Computed values

| formula | space group | system | theory | remark | result |
|---|---|---|---|---|---|
| first intermediate in the aqueous cleavage of the B-N bond of B(NH2)(OH)-NHB(NH2)2 (a cluster model of boron nitride) by HF with H3O⁺ | - | 3 further explicit waters, etchant at 1 mol/L, its parts already together, associative path; at this point: adduct | ωB97M-V/SMD//B3LYP-D4 | - | B-N Wiberg bond order (bond to the leaving group) 0.81; central B atomic charge (IAO) 0.91 e; IAO partial charge of the leaving nitrogen atom -0.87 e; Wiberg bond order of the new B–F bond 0.70 |
| surface reaction H₂O_ads + Cl_ads → HCl_ads + OH_ads on Si-terminated Mo₅Si₃(110) | - | - | r2SCAN+rVV10//rev-vdW-DF2 | not checked against measurements | ΔE_rxn (species adsorbed separately) 0.91 eV |
| amorphous Al₂O₃ film surface with an areal OH density of 7.2/nm² | - | MoO2Br2 adsorbed, slab cell with a surface area of 1.11 nm² | r2SCAN+rVV10 | includes a surface proton's move; one patch of a glass that a learned potential made; the slab has a lower form | supercell dipole moment change due to adsorption, positive when the positive end points to the vacuum -0.26 e Å; ZPVE contribution to the adsorption energy 0.07 eV; ΔS_ads (harmonic, 250 °C, 1 bar) -200 J/(mol K) |
| PtBaSi₃ | I4mm, tetragonal | r2SCAN-optimized geometry | HSE06 | - | ⟨vF⟩ 8.12 ×10⁵ m/s |
| gas-phase dissociative ionization e⁻ + ZrCp(NH2) → Zr(NH2) + Cp⁺ + 2 e⁻ | - | - | CCSD(T)//ωB97X-D3(BJ) | not checked against measurements; a ground state's spin is unsure | Eth (thermochemical, 0 K) 12.89 eV |
| the aqueous equilibrium [In(NH3)2(H2O)4]³⁺ + NH3 ⇌ [In(NH3)3(H2O)3]³⁺ + H2O | - | - | PBE0-D3(BJ)/SMD//B3LYP-D4 with 12 explicit outer waters | the same calculation in ωB97M-V/SMD missed its lab check; the method's mean absolute error on like measurements is 2.2 log units | log10 of the association constant at 25 °C 4.1 |
| Ga₂O₃ in the amorphous phase | - | O atom (bonded to 2 Ga at 1.79 Å), undefected host, quenched structure no. 2 | r2SCAN | such values missed their lab check; a learned potential made the glass; the sign means little, as η is near 1 | ¹⁷O QCC (C_Q) 4.61 MHz; EFG asymmetry parameter η 1 |
| Σ13 (431)[-111] symmetric tilt grain boundary in CsCl-type RhAl | - | - | PBEsol + Landauer transport | the same calculation in r2SCAN missed its lab check on pure metals' clean boundaries | AR 5.11 fΩ m²; mean probability of electron backscattering at the interface 68.7 %; area-normalised Landauer conductance, G/A 0.1344 ×10¹⁵ S/m² |
| Rh | Fm3̄m, cubic | isolated 1.76 nm thick (111) slab, slab of 8 atomic layers, ordered H adlayer (8 atoms/nm²) on the top surface, 300 K, transport along [101̄] | r2SCAN | not checked against measurements; magnetic here, unlike the bulk, perhaps spuriously; functionals differ widely on its moments | conductance per unit width in the ballistic limit (Fermi energy shifted by -0.2 eV) 38.6 G₀/nm; conductance per unit width in the ballistic limit (Fermi energy shifted by -0.1 eV) 37.5 G₀/nm; conductance per unit width in the ballistic limit (Fermi energy shifted by +0.1 eV) 37.5 G₀/nm; conductance per unit width in the ballistic limit (Fermi energy shifted by +0.2 eV) 36.2 G₀/nm |
| the reaction SiFI* → SiI* + F* on Si-terminated NbSi2(10-12) | - | - | harmonic transition-state theory on r2SCAN+rVV10//rev-vdW-DF2 | the same calculation in rev-vdW-DF2 missed its lab check on barriers; a pose with a barely broken bond is lower; the surface itself rearranges | log10 kb (s⁻¹ per site, unit coverages) at 300 °C 4.2 |
| gas-phase dissociation GaMe(SH)⁺ → GaMe + SH⁺ | - | - | ωB97M-V//ωB97X-D3(BJ) | not checked against measurements | ΔE_diss(0 K) 5.78 eV |
| Ru(PF₃)* on O-precovered Ru(0001), 9.8 O nm⁻² | - | lateral cell area: 1.02 nm² | rev-vdW-DF2 | this method missed its lab check on clean surfaces | formation energy (reference phases: Ru(s), HF(g), PH₃(g), H₂(g)) -0.88 eV |
| GaN(0001) surface with spectator H adatoms away from the reaction site | - | reaction CH3* + H* → CH2* + H2(g) (elimination from an adsorbed fragment; the group's H leaves with the other site's H) at two neighbouring top atoms (Ga-CH3 and Ga-H), H coverage of 3/4 monolayer, surface supercell of 1.05 nm² | rev-vdW-DF2//r2SCAN+rVV10 | not checked against measurements | E_rxn to fully separated products 1.78 eV; E_rxn to the isolated products, best site sampled 1.66 eV; reaction energy to the adsorbed products, before desorption 1.70 eV; product desorption energy 0.08 eV |
| reaction SiH4* + Br* → SiH3* + HBr* on Si-terminated C54-TiSi2(111) precovered with 8.8 Br per nm² | - | lateral cell area: 1.36 nm² | r2SCAN+rVV10//rev-vdW-DF2 | not checked against measurements; the surface itself rearranges; the layer rearranges into a lower form than its reference; an adsorbed state may be short-lived; the layer has a lower arrangement that the search missed; the search may have missed a lower arrangement of the layer; may include a further rebuilding of the surface; the layer is metastable | ΔE_rxn (species adsorbed separately) 1.50 eV |
| non-bridging O bonded to one Al near the a-Al₂O₃/1L MoS₂ interface | - | d_int = 0.3 Å (in a-Al₂O₃, from interface #2) | HSE06+D3(BJ) | one site in one model; a nearby site is lower; a lower state of another sort isn't counted; includes a wider rearrangement of the stack; the carrier is trapped on other atoms nearby; not converged with the cell's size; this method missed its lab check | U_eff = E(q+1) + E(q−1) − 2E(q) at q = 0 -0.45 eV |
| low-density non-crystalline InGaZnO₄ (mass density 4.75 g/cm³) | - | O atom (bonded to 2 Ga and 1 Zn; 2.98 Å from the defect) at an O vacancy (charge 0; the missing O was bonded to 2 In and 1 Ga; nearest metals Ga at 1.4 Å, In at 1.7 Å, In at 2.3 Å, Ga at 3.3 Å and Zn at 3.8 Å) | HSE06 on r2SCAN geometries | such values missed their lab check; a learned potential made the glass | ¹⁷O QCC (C_Q) 5.66 MHz |